{"formula": "Ag7PdAl", "sg": "Imm2", "xc": "DFT (r2SCAN)", "density of states within about 0.4 eV of the Fermi level [states/eV per atom]": 0.273, "energy of mixing from Pd8Al and Ag8Al in the I4/mmm structure [meV/atom]": -19.32}
{"formula": "CaAg2Ga", "sg": "R-3m", "case": "(11-20) surface plane, thickness t = 11.3 Å", "xc": "hybrid DFT (HSE06)", "calculated band gap [eV]": 0.00}